formula & space group & case & theory & result & measured \\
\hline
Al$_{4}$PAsSb$_{2}$ & No. 38 & - & PBEsol & lattice constant a 4.144 angstrom; b lattice parameter 8.285 angstrom; c-axis lattice parameter 11.73 angstrom & - \\
CaLa2In9 & P4/mmm & - & r²SCAN & lattice constant a 4.739 angstrom; c-axis lattice parameter 14.29 angstrom & - \\
CdO & I4/m & - & HSE06 & lattice constant a 9.066 angstrom; c-axis lattice parameter 3.764 angstrom; crystal density 5.514 g/cc; average nearest-neighbour interatomic distance 2.122 angstrom; closest atom–atom distance 2.122 angstrom & CdO (cubic, Fm-3m): density 8150 kg/m³ (298 K) \\
HfZrO4 & I41md & - & HSE06 & lattice constant a 7.165 angstrom; c-axis lattice parameter 10.38 angstrom & - \\
CaSc$_{2}$MoO$_{6}$ & No. 146 & - & r²SCAN & lattice constant a 5.415 angstrom; c-axis lattice parameter 14.42 angstrom & - \\
AgZn$_{3}$InS$_{5}$ & No. 1 & Bi replacing S (Bi$_{S}$) (site 2 of 10), 1 in 20 & HSE06 & lattice constant a 6.535 angstrom; b lattice parameter 6.814 angstrom; c-axis lattice parameter 10.57 angstrom; mean dopant-site bond length (CN = 4) 2.684 angstrom; change in average atomic volume 2.324 % & - \\
CsCl-type RuSi & - & - & r²SCAN & lattice constant a 2.914 angstrom & a = 2.909 Å (CsCl type) \\
Ga3Al2N4P & Cm & - & r²SCAN & lattice constant a 10.86 angstrom; b lattice parameter 3.284 angstrom; c-axis lattice parameter 8.047 angstrom & - \\
WMo$_{3}$Se$_{5}$Te$_{3}$ & No. 6 & - & r²SCAN+rVV10 & lattice constant a 5.868 angstrom; b lattice parameter 3.392 angstrom; c-axis lattice parameter 13.54 angstrom & - \\
LuPt5As & P4/mmm & - & r²SCAN & lattice constant a 4.056 angstrom; c-axis lattice parameter 7.127 angstrom; crystal density 17.35 g/cc; average nearest-neighbour interatomic distance 2.630 angstrom; mean bond length at the As site for 8-fold coordination 2.534 angstrom & - \\
PtPd$_{2}$Au & No. 12 & - & r²SCAN & lattice constant a 4.844 angstrom; b lattice parameter 2.795 angstrom; c-axis lattice parameter 9.359 angstrom & - \\
ordered Ta$_{1.75}$Nb$_{0.25}$C & No. 156 & B replacing C (B$_{C}$) (site 4 of 4), 8.33% B & r²SCAN & lattice constant a 3.117 angstrom; c-axis lattice parameter 19.83 angstrom; mean dopant-site bond length (CN = 6) 2.220 angstrom; change in average atomic volume 0.472 % & - \\
ZrZn$_{3}$ & No. 194 & W replacing Zr (W$_{Zr}$), 1 in 6 & r²SCAN & lattice constant a 5.774 angstrom; c-axis lattice parameter 4.332 angstrom; mean dopant-site bond length (CN = 12) 2.758 angstrom; change in average atomic volume -2.319 % & - \\
Heusler TaCo$_{2}$Al & - & Hg replacing Al (Hg$_{Al}$), 1 in 8 & PBEsol & lattice constant a 5.909 angstrom; mean dopant-site bond length (CN = 8) 2.648 angstrom; change in average atomic volume 1.056 % & - \\
Fe$_{2}$O$_{3}$ & No. 167 & Sb replacing Fe (Sb$_{Fe}$), 1 in 16 & r²SCAN & lattice constant a 5.112 angstrom; c-axis lattice parameter 13.84 angstrom; mean dopant-site bond length (CN = 6) 1.995 angstrom; change in average atomic volume 20.84 % & - \\
La$_{2}$C$_{2}$N$_{4}$O & No. 15 & Br replacing O (Br$_{O}$), 1 in 6 & HSE06 & lattice constant a 13.71 angstrom; b lattice parameter 6.245 angstrom; c-axis lattice parameter 6.334 angstrom; mean dopant-site bond length (CN = 4) 2.906 angstrom; change in average atomic volume 4.029 % & - \\
Rb2NaLiTe2 & P-4m2 & - & HSE06 & lattice constant a 5.092 angstrom; c-axis lattice parameter 8.168 angstrom; crystal density 3.576 g/cc; average nearest-neighbour interatomic distance 3.273 angstrom; mean bond length at the Rb site for 9-fold coordination 3.764 angstrom & - \\
Ba$_{2}$Ga$_{3}$Sn$_{5}$ & No. 115 & - & r²SCAN & lattice constant a 5.244 angstrom; c-axis lattice parameter 10.52 angstrom & - \\
MnFeGa12 & Amm2 & Zn substituting for Ga (next to 1 Fe and 10 Ga), 1 in 24 & r²SCAN & lattice constant a 8.876 angstrom; b lattice parameter 7.417 angstrom; c-axis lattice parameter 6.492 angstrom; mean dopant-site bond length (CN = 11) 2.749 angstrom; change in average atomic volume -0.354 % & - \\
Sc2TiRu3Si3 & Amm2 & - & r²SCAN & lattice constant a 3.381 angstrom; b lattice parameter 11.68 angstrom; c-axis lattice parameter 6.793 angstrom; crystal density 6.501 g/cc; average nearest-neighbour interatomic distance 2.514 angstrom; closest atom–atom distance 2.380 angstrom & - \\
tetragonal YSi$_{2}$ & - & - & r²SCAN & lattice constant a 3.995 angstrom; c-axis lattice parameter 14.41 angstrom & a = 4.04, c = 13.42 Å (alpha-ThSi2 type) \\
Ir$_{3}$Si & No. 140 & In replacing Ir (In$_{Ir}$) (13-fold site), 1 in 24 & r²SCAN & lattice constant a 5.274 angstrom; c-axis lattice parameter 7.999 angstrom; mean dopant-site bond length (CN = 13) 2.795 angstrom; change in average atomic volume 1.395 % & - \\
Sr2Ir3Rh & R-3m & Na substituting for Sr, 1 in 8 & PBEsol & lattice constant a 5.333 angstrom; c-axis lattice parameter 13.40 angstrom; mean dopant-site bond length (CN = 16) 3.112 angstrom; change in average atomic volume -1.095 % & - \\
ordered PtSe$_{1.2}$Te$_{0.8}$ & No. 156 & P replacing Se (P$_{Se}$) (site 4 of 6), 1 in 18 & r²SCAN+D3(BJ) & lattice constant a 3.869 angstrom; c-axis lattice parameter 25.43 angstrom; mean dopant-site bond length (CN = 3) 2.422 angstrom; change in average atomic volume -0.867 % & - \\